Computed values

When a neutral C interstitial in Hf4C3O (Cmmm) (32-atom cell, from the pure elements) is calculated with MS-PBEl (remark: doubtful: it includes the strain energy of another functional's geometry), the defect formation enthalpy ΔHf is 3.76 eV. We ran r2SCAN on a tin atom occupying an iron lattice site (Sn_Fe) in CsCl-type FeSi (doped with 12.5% tin) and found that its near-Fermi-level density of states (DOS, window half-width ≈ 0.4 eV) is 0.478 states/eV per atom, its spin polarisation of the electronic states near the Fermi level is 20.55 %, its total spin moment ms of the cell is 5.92 μ_B and its max. atomic spin moment ms is 1.242 μ_B. We ran PBEsol on a CaMg2Cu2(001) slab (C2/m, #12) (10.0 Å thin film) and found that its near-Fermi-level density of states (DOS, window half-width ≈ 0.2 eV) is 0.457 states/eV per atom. When a neutral Ge vacancy in LaMnGe (P4/nmm) (24-atom cell) is calculated with HSEsol (remark: doubtful: the result may owe much to the strain of another method's geometry), the near-Fermi-level density of states (DOS, window half-width ≈ 0.4 eV) is 0.452 states/eV per atom and the spin polarisation of the electronic states near the Fermi level is -50.58 %. When a neutral lithium vacancy (V_Li) in a sheet of LiZnCl3 (40-atom cell, chemical potentials of the pure elements) is calculated with r2SCAN, the defect formation enthalpy ΔHf is 5.30 eV. We ran MACE-MPA-0 (machine-learned potential) on a manganese atom occupying an osmium lattice site (Mn_Os) in alpha-OsP4 (sublattice concentration 1/6) and found that its energy of substitution is 0.66 eV. We ran vdW-DF2 on a Ta2NbGe2(100) slab (P4/mbm, #127) (10.2 Å thin film) and found that its surface energy is 1.51 J/m². We ran PBEsol on HfMnIrRh (F-43m, #216) and found that its near-Fermi-level density of states (DOS, window half-width ≈ 0.4 eV) is 0.442 states/eV per atom, its spin polarisation of the electronic states near the Fermi level is -15.26 % and its max. atomic spin moment ms is 3.878 μ_B. We ran HSE12s+SOC on NaAuSe2 (P2_1/c, #14) and found that its calculated minimum vertical band gap is 1.699 eV. When a magnesium atom occupying a silver lattice site (Mg_Ag) (site 3 of 3) in Ag5Cu2 (I4/mmm, #139) (sublattice concentration 1/25) is calculated with PBEsol, the energy of substitution is -0.68 eV. When Fe4NiAl3 (Cmmm, #65) is calculated with PBEsol, the mean interatomic distance between nickel and its 8 nearest neighbouring atoms is 2.416 Å. When an oxygen atom occupying a sulfur lattice site (O_S) in Ag2HgGeS4 (I-42m, #121) (sublattice concentration 1/16) is calculated with HSE06 (remark: doubtful: it includes the strain energy of another functional's geometry), the energy of substitution is -0.54 eV. We ran rev-vdW-DF2 on a beryllium atom occupying an aluminum lattice site (Be_Al) in CsCl-type RuAl (doped with 6.25% beryllium) and found that its near-Fermi-level density of states (DOS, window half-width ≈ 0.4 eV) is 0.776 states/eV per atom. When a Li2Cu2TiS4(001) slab (I-42m, #121) (11.2 Å thin film) is calculated with r2SCAN, the average nearest-neighbor distance is 2.277 Å, the film thickness measured between the outermost atomic centers is 9.763 Å and the shortest interatomic distance d_min is 2.208 Å. We ran LDA on an Y2ZnIn(110) slab (Fm-3m, #225) (10.3 Å thin film) (remark: doubtful) and found that its near-Fermi-level density of states (DOS, window half-width ≈ 0.2 eV) is 0.973 states/eV per atom. When a neutral magnesium vacancy (V_Mg) (14-fold site) in CaMg8Al4 (C2/m, #12) (26-atom cell, chemical potentials of the pure elements) is calculated with PBEsol, the defect formation enthalpy ΔHf is 1.03 eV.